| Crystal | Symmetry | Method | Compression modulus [GPa] |
|---|---|---|---|
| TiIrRhIn | I-4m2 | HSE | 219 |
| BeCdGe2As4 | I-4 | r²SCAN | 69 |
| monoclinic Rb2InLaS4 | #10 | SevenNet-l3i5 (machine-learned potential) | 38 |
| VNiGa2 | P4/mmm | PET-OMat-S (machine-learned potential) | 145 |
| tetragonal W2ZnSi3 | #99 | PET-OMat-S (machine-learned potential) | 180 |
| hexagonal CaMgGe | #194 | HISS | 43 |
| Mg2ZnCdSe4 | Cm | GGA-PBEsol | 52 |
| CdHgZn2Te4 | Cm | PET-OMat-S (machine-learned potential) | 37 |
| Ta3NbNi2 | Amm2 | GGA-PBEsol | 212 |
| Hg3Se2Te | Imm2 | AM05 | 45 |
| rhombohedral BaMgTe2 | #160 | PET-MAD-S 1.6 (machine-learned potential) | 41 |
| tetragonal WPt3Zn2 | #123 | GGA-PBEsol | 228 |
| Cu4P | I4/m | GGA-PBEsol | 157 |
| orthorhombic Ru2CoAl3 | #65 | HSE | 214 |
| tetragonal LiBa2NTe | #123 | PET-OMAD-S (machine-learned potential) | 40 |
| tetragonal Nb3TiMo4 | #123 | MACE-MPA-0 (machine-learned potential) | 221 |